Calculated properties

Within r²SCAN+rVV10, the band of the antisymmetric C-H stretch of CH3 bonded to N (the lower in wavenumber of 2 such; 2 modes per cell) at the reacting site before the step O-H* + (O)2Hf(C5H5)(NMe2)* → (O)3Hf(C5H5)* + HNMe2 (earlier: HfCp(NMe2)3 binds at O-H and loses NMe2 as HNMe2, then the grafted group loses NMe2 as HNMe2 to another O-H) on amorphous SiO$_{2}$ surface with 4.1 OH groups per nm² (in-plane cell area of 1.5 nm²) (remark: one small patch, and a learned potential made the glass) is found to have a d$_{avg}$ of the bonds involved in the stretching mode of 1.099 Å and an axial component of the bond's Cartesian interatomic force constant of 28.2 eV/Å².